Simulation summary

[DFT (r2SCAN)] CdZn4Se2Te3 (Cm), Sb substituting for Te (next to 3 Cd and 1 Zn), 1 in 9 (remark: doubtful: the moment doesn't fit the electron count, so bands are partly filled on this k-mesh): total spin moment per cell = 0.556 μ_B, largest local magnetic moment (spin contribution) = 0.123 μ_B
[hybrid DFT (HSE06)] Ga4PAs2Sb (No. 6), neutral Sb vacancy defect (v_Sb), 32 atoms per supercell (remark: doubtful): total spin moment per cell = 0.500 μ_B, largest local magnetic moment (spin contribution) = 0.110 μ_B